Simulation summary

| formula | symmetry | theory | calculated band gap [eV] | lab value |
|---|---|---|---|---|
| InMo₃Te₃ | P6₃/m, #176 | HSE | 0.00 | band gap 0 eV (a metal, no gap) |
| Ag₂BeO₂ | Ibam, #72 | HSE | 2.38 | - |
| Cu₆GaGe | Pmm2, #25 | r²SCAN | 0.00 | - |
| PdCl2 | P4/mmm | GGA-PBE | 0.43 | - |
| CrAl4 | I4/m | r²SCAN | 0.00 | - |
| AcMgTl₂ | Fm3̄m, #225 | r²SCAN | 0.00 | - |
| KBaCoF₆ | R3̄m, #166 | r2SCAN+U | 3.60 | - |
| Ca(SeH)Br | P6₃mc, #186 | r2SCAN+rVV10 | 3.80 | - |